| crystal | symmetry | method | elastic shear modulus [GPa] | modulus of elasticity [GPa] | experiment |
|---|---|---|---|---|---|
| CdI2-type magnesium iodide | P-3m1, #164 | r2SCAN+rVV10 | 11 | 27 | - |
| Cs3NbTe4 | Pnma | r2SCAN+rVV10 | 6 | 15 | - |
| CaSnTe$_{2}$ | P4/mmm, #123 | r2SCAN+rVV10 | 26 | 66 | - |
| CuZnAuSiTe4 | I-4 | DFT-r2SCAN | 24 | 62 | - |
| CaLuAlSi2 | Pnma | DFT-r2SCAN | 64 | 152 | - |
| Nb5As4Se | P-6m2 | DFT-PBEsol | 108 | 268 | - |
| Li2CuAlSi2 | P-4m2 | DFT-r2SCAN | 33 | 85 | - |
| Lu$_{3}$BiMo$_{2}$O$_{12}$ | P2, #3 | r2SCAN+U | 74 | 193 | - |
| BaAg$_{2}$SiTe$_{4}$ | I-42m, #121 | DFT-r2SCAN | 10 | 27 | - |
| VMnCo$_{4}$Ge$_{2}$ | I4$_{1}$/amd, #141 | DFT-r2SCAN | 101 | 261 | - |
| Pd$_{2}$CuZn$_{2}$Al | Pmc2$_{1}$, #26 | DFT-r2SCAN | 40 | 111 | - |
| La2BiFe3O9 | P3c1 | r2SCAN+U | 75 | 193 | - |
| LaAlF$_{6}$ | R-3m, #166 | DFT-r2SCAN | 47 | 124 | - |
| alumina (Al$_{2}$O$_{3}$) | C2/m, #12 | DFT-r2SCAN | 60 | 154 | Al2O3 (phase not stated): shear modulus 160 GPa (298 K), Young's modulus 379 GPa (fiber) |
| Tl$_{2}$AgGa$_{3}$Al$_{4}$S$_{12}$ | P2$_{1}$, #4 | DFT-r2SCAN | 19 | 47 | - |
| magnesium polonide (MgPo) | P6$_{3}$mc, #186 | r2SCAN+rVV10 | 11 | 29 | - |
| ZnGa2GeN4 | I-42m | r2SCAN+rVV10 | 107 | 273 | - |
| HfTi$_{3}$W$_{2}$Al$_{2}$ | Pn-3m, #224 | DFT-PBEsol | 59 | 158 | - |
| NiRh$_{3}$O$_{6}$ | R3, #146 | DFT-r2SCAN | 89 | 236 | - |
| La2Ge2Te | R-3m | r2SCAN+rVV10 | 25 | 67 | - |
| HoScS$_{3}$ | Pnma, #62 | DFT-r2SCAN | 39 | 102 | - |
| Ta3O2 | P4/mmm | DFT-r2SCAN | 124 | 316 | - |
| MgInAlS$_{4}$ | I-4, #82 | r2SCAN+rVV10 | 19 | 49 | - |
| LaHfN$_{2}$ | R-3m, #166 | DFT-r2SCAN | 125 | 309 | - |
| Cr$_{2}$Co$_{2}$Rh$_{2}$Ga$_{7}$ | R-3m, #166 | DFT-r2SCAN | 73 | 188 | - |
| ZnGa$_{2}$SnP$_{4}$ | I-4, #82 | DFT-r2SCAN | 50 | 125 | - |
| lanthanum oxyiodide (LaOI) | P4/nmm, #129 | r2SCAN+rVV10 | 23 | 56 | - |
| MgAl$_{2}$SiP$_{4}$ | Pmc2$_{1}$, #26 | r2SCAN+rVV10 | 44 | 112 | - |
| Sr3Ag8TiNb3O13 | C2 | r2SCAN+rVV10 | 38 | 105 | - |
| Hg$_{2}$SnSiP$_{4}$ | I-4, #82 | DFT-r2SCAN | 37 | 96 | - |
| Cs$_{4}$SiTe$_{4}$ | P-43n, #218 | r2SCAN+rVV10 | 5 | 13 | - |
| AlSeBr | R3m, #160 | r2SCAN+rVV10 | 15 | 37 | - |